First-principles data

crystal & system & theory & remark & base-10 logarithm of the equilibrium fractional coverage of the intact adsorbate at 250 °C, without reactions \\
\hline
a-HfO$_{2}$ (6.7 OH/nm²) bearing O-Ru(EtCp)* formed by O-H* + Ru(EtCp)(dmpd) → O-Ru(EtCp)* + Hdmpd & H2 adsorbed, lateral cell area 1.19 nm², under 10 Pa of gas & transition-state theory on r2SCAN+rVV10 & not checked against measurements; one patch of a glass that a learned potential made; the reference surface relaxed to a lower form & -8.8 \\